{"formula": "GaP (gallium phosphide)", "case": "C_P", "xc": "r2SCAN", "distance from the C atom to its nearest neighbour, Ga (charge -1) [Å]": 2.05, "displacement of the C atom from the lattice site (charge -1) [Å]": 0.01}